Computed values

HSE06 on r2SCAN geometries run on ZnSe [F-43m], In on Zn's site at the Zn core of the 30° Shockley partial, Burgers vector 1/6⟨112⟩, line along ⟨110⟩, glide plane (111), core structure: glide set, unreconstructed, one defect per 16.0 Å of line (remark: not checked against measurements) finished: most stable charge state (at the core, Fermi level at mid-gap) = -1 e, most stable charge state (in the bulk, Fermi level at mid-gap) = 1 e
HSE06 on r2SCAN geometries run on extra Be atom in FSG dielectric (SiOF) (7% F), midgap Fermi level (remark: not checked against measurements; the glass is a bond-switching model; no lower charge was tried) finished: most stable charge state = 0.00 e
r²SCAN run on interstitial Ge in amorphous SiOCN containing 11% H, midgap Fermi level (remark: not checked against measurements; the glass is a bond-switching model; no lower charge was tried) finished: most stable charge state = 0.00 e
HSE06 on r2SCAN geometries run on GaN [P63mc], Li on Ga's site at the threading mixed (a+c) dislocation, Burgers vector 1/3⟨11-23⟩, line along [0001], glide plane (1-100), lowest core structure found, one defect per 10.4 Å of line (remark: not checked against measurements) finished: most stable charge state (at the core, Fermi level at mid-gap) = 0.00 e, most stable charge state (in the bulk, Fermi level at mid-gap) = -2 e, transition level above the bulk valence band (0/-2, at the core) = 2.12 eV, transition level above the bulk valence band (+1/0, in the bulk) = 0.03 eV, transition level above the bulk valence band (0/-1, in the bulk) = 0.41 eV, transition level above the bulk valence band (-1/-2, in the bulk) = 1.19 eV
r2SCAN+rVV10 on r2SCAN geometries run on single interstitial Sb atom in a-La2O3, midgap Fermi level (remark: not checked against measurements; a learned potential made the glass) finished: most stable charge state = 3 e
HSE06 on r2SCAN geometries run on SiC [P63mc], Si on C's site at the C core of the basal 30° Shockley partial, 4H polytype, Burgers vector 1/3⟨1-100⟩, line along ⟨11-20⟩, glide plane (0001), core structure: glide set, with its core atoms paired along the line, one defect per 12.3 Å of line (remark: not checked against measurements) finished: most stable charge state (at the core, Fermi level at mid-gap) = 0.00 e, most stable charge state (in the bulk, Fermi level at mid-gap) = 0.00 e, transition level above the bulk valence band (+2/+1, at the core) = 0.58 eV, transition level above the bulk valence band (+1/0, at the core) = 0.86 eV, transition level above the bulk valence band (0/-1, at the core) = 2.29 eV, transition level above the bulk valence band (+1/0, in the bulk) = 0.29 eV
r²SCAN run on single interstitial Ag atom in a-GeSe2, midgap Fermi level (remark: not checked against measurements; a learned potential made the glass; no lower charge was tried; the guest binds to a flaw of the glass in some cells) finished: most stable charge state = -1 e
PBEsol on r2SCAN geometries run on an extra Co atom in hydrogenated amorphous carbon (a-C:H) with 36% H, Fermi level at mid-gap (remark: not checked against measurements; the glass is a bond-switching model; charge or spin leaves the guest in some cells; this method may prefer other sites) finished: most stable charge state = 0.00 e